Calculated properties

La$_{6}$NiSn$_{2}$ [Fm$\bar{3}$m, no. 225] by GGA-PBEsol => lowest zone-centre optic mode frequency (negative when imaginary) 47.93 cm⁻¹
Y$_{3}$CBi [P6$_{3}$/mmc, no. 194] by SevenNet-l3i5 (machine-learned potential) => lowest zone-centre optic mode frequency (negative when imaginary) 42.31 cm⁻¹
K$_{3}$WS$_{4}$ [I$\bar{4}$3m, no. 217] by MACE-MPA-0 (machine-learned potential) => lowest zone-centre optic mode frequency (negative when imaginary) 23.42 cm⁻¹
La$_{2}$Y$_{4}$Sn$_{3}$O$_{2}$ [I4/mmm, no. 139] by GGA-PBEsol => lowest zone-centre optic mode frequency (negative when imaginary) 48.34 cm⁻¹
BeHgZn₂S₄ [R3m] by MACE-MPA-0 (machine-learned potential) => lowest zone-centre optic mode frequency (negative when imaginary) 33.97 cm⁻¹
Bi$_{2}$STeI$_{2}$ [Pm, no. 6] by PET-OMat-S+D3(BJ) (machine-learned potential) => lowest zone-centre optic mode frequency (negative when imaginary) 37.02 cm⁻¹
Mn2TiS4 [C2/m] by GGA-PBEsol => lowest zone-centre optic mode frequency (negative when imaginary) 141.2 cm⁻¹
ZrSn$_{2}$Se$_{6}$ [R$\bar{3}$, no. 148] by rVV10 (remark: doubtful: it relaxed to a cell whose proportions differ from the given one's by over 8%) => lowest zone-centre optic mode frequency (negative when imaginary) -26.34 cm⁻¹
Ta$_{5}$Mo [P$\bar{3}$m1, no. 164] by PET-OMat-S (machine-learned potential) => lowest zone-centre optic mode frequency (negative when imaginary) 95.83 cm⁻¹
Li$_{2}$MgTiO$_{4}$ [I$\bar{4}$m2, no. 119] by rigid-ion Morse (force field) => lowest zone-centre optic mode frequency (negative when imaginary) -118.2 cm⁻¹
CoNi3Cu2 [Pmn21] by r²SCAN => lowest zone-centre optic mode frequency (negative when imaginary) 60.33 cm⁻¹
Ta3V2C5 [C2/m] by PET-OMAD-S (machine-learned potential) => lowest zone-centre optic mode frequency (negative when imaginary) 98.71 cm⁻¹
SrMg$_{2}$Rh$_{2}$ [P4/mbm, no. 127] by PET-MAD-S 1.6 (machine-learned potential) => lowest zone-centre optic mode frequency (negative when imaginary) -34.91 cm⁻¹
AgGa$_{2}$AsSe$_{2}$ [I$\bar{4}$m2, no. 119] by GGA-PBEsol => lowest zone-centre optic mode frequency (negative when imaginary) 35.05 cm⁻¹
CaScB$_{4}$ [P6/mmm, no. 191] by PET-OMAD-S (machine-learned potential) => lowest zone-centre optic mode frequency (negative when imaginary) 185.7 cm⁻¹
Hf2RuGe2 [P4/mbm] by SevenNet-0 (machine-learned potential) => lowest zone-centre optic mode frequency (negative when imaginary) 13.19 cm⁻¹
VIr$_{5}$ [Cmmm, no. 65] by MACE-MPA-0 (machine-learned potential) => lowest zone-centre optic mode frequency (negative when imaginary) 93.32 cm⁻¹
W$_{4}$Pt$_{5}$Cu [P4/mmm, no. 123] by MACE-MPA-0 (machine-learned potential) => lowest zone-centre optic mode frequency (negative when imaginary) 39.19 cm⁻¹
CaTlSbCl$_{6}$ [P312, no. 149] by GGA-PBEsol => lowest zone-centre optic mode frequency (negative when imaginary) 27.54 cm⁻¹, orientationally averaged electronic relative permittivity ε$_{r}$,∞ 3.625, direction-averaged n(0) 1.904, refractive index difference n$_{e}$ − n$_{o}$ -0.050
In2MnZr2S6 [C2/m] by GGA-PBEsol (remark: not the ground state) => lowest zone-centre optic mode frequency (negative when imaginary) 45.52 cm⁻¹
tetragonal CePdAl$_{3}$ by PET-OMat-S (machine-learned potential) => lowest zone-centre optic mode frequency (negative when imaginary) 83.58 cm⁻¹
MgPd$_{5}$Zn$_{2}$ [I4/mmm, no. 139] by PET-OMAD-S (machine-learned potential) => lowest zone-centre optic mode frequency (negative when imaginary) 108.1 cm⁻¹
KRuPb$_{2}$O$_{6}$ [P2$_{1}$/c, no. 14] by MACE-MPA-0 (machine-learned potential) (remark: doubtful) => lowest zone-centre optic mode frequency (negative when imaginary) -25.76 cm⁻¹
ordered LaIn$_{0.5}$Ga$_{0.5}$ [Fm$\bar{3}$m, no. 225] by GGA-PBEsol => lowest zone-centre optic mode frequency (negative when imaginary) 107.1 cm⁻¹